First-principles data

Sc6PTe5 [C2/m, monoclinic] by DFT-r2SCAN → average QTAIM charge of Sc 1.54 e, average QTAIM charge of P -2.38 e, average QTAIM charge of Te -1.38 e
AuNi4La2Ge3 [P-4m2, tetragonal] by DFT-r2SCAN → average QTAIM charge of La 1.58 e, average QTAIM charge of Ni -0.32 e, average QTAIM charge of Au -0.76 e, average QTAIM charge of Ge -0.38 e
C2H6N2O [P2_12_12_1, orthorhombic] by r2SCAN+rVV10 → average QTAIM charge of C 1.18 e, average QTAIM charge of H 0.26 e, average QTAIM charge of O -1.30 e, average QTAIM charge of N -1.32 e
C20H11ClN2O2 [P-1, triclinic] by r2SCAN+rVV10 → average QTAIM charge of C 0.22 e, average QTAIM charge of H 0.08 e, average QTAIM charge of O -1.20 e, average QTAIM charge of N -1.29 e, average QTAIM charge of Cl -0.25 e
Zr4W2Ga3C3 [C2/c] by DFT-r2SCAN → average QTAIM charge of Zr 1.64 e, average QTAIM charge of W 0.79 e, average QTAIM charge of Ga -0.80 e, average QTAIM charge of C -1.92 e
Ca2Pd2Cu4P5 [I4/mmm] by DFT-r2SCAN → average QTAIM charge of Ca 1.41 e, average QTAIM charge of Pd -0.23 e, average QTAIM charge of Cu 0.25 e, average QTAIM charge of P -0.67 e
Ir2Sr2Ge [C2/c, monoclinic] by DFT-r2SCAN → average QTAIM charge of Sr 1.32 e, average QTAIM charge of Ir -1.28 e, average QTAIM charge of Ge -0.08 e
GaAu3Cu6 [P2_1/m, monoclinic] by DFT-r2SCAN → average QTAIM charge of Cu 0.17 e, average QTAIM charge of Au -0.40 e, average QTAIM charge of Ga 0.20 e
Y6In3Al [P21/m] by DFT-r2SCAN → average QTAIM charge of Y 1.23 e, average QTAIM charge of In -1.76 e, average QTAIM charge of Al -2.10 e
Mo4MnK4O15 [P-3, trigonal] by r2SCAN+U → average QTAIM charge of K 0.88 e, average QTAIM charge of Mn 1.62 e, average QTAIM charge of Mo 2.76 e, average QTAIM charge of O -1.08 e
SnAgGeS4 [Imma, orthorhombic] by DFT-r2SCAN → average QTAIM charge of Ag 0.47 e, average QTAIM charge of Sn 1.68 e, average QTAIM charge of Ge 1.11 e, average QTAIM charge of S -0.82 e
Cd5Rh2 [Pbam, orthorhombic] by DFT-r2SCAN → average QTAIM charge of Rh -0.58 e, average QTAIM charge of Cd 0.23 e
MnRhCuAu [I-4m2] by DFT-r2SCAN → average QTAIM charge of Mn 0.95 e, average QTAIM charge of Rh -0.44 e, average QTAIM charge of Cu 0.18 e, average QTAIM charge of Au -0.69 e
InMn4GeC2 [P-6m2, hexagonal] by DFT-r2SCAN → average QTAIM charge of Mn 0.87 e, average QTAIM charge of In -0.20 e, average QTAIM charge of Ge -0.45 e, average QTAIM charge of C -1.41 e
Rh6LaGe3Sb [P-6m2, hexagonal] by DFT-r2SCAN → average QTAIM charge of La 1.59 e, average QTAIM charge of Rh -0.47 e, average QTAIM charge of Ge 0.20 e, average QTAIM charge of Sb 0.65 e
HgCs2SiTe4 [I-42m, tetragonal] by r2SCAN+rVV10 → average QTAIM charge of Cs 0.75 e, average QTAIM charge of Hg 0.19 e, average QTAIM charge of Si 0.87 e, average QTAIM charge of Te -0.64 e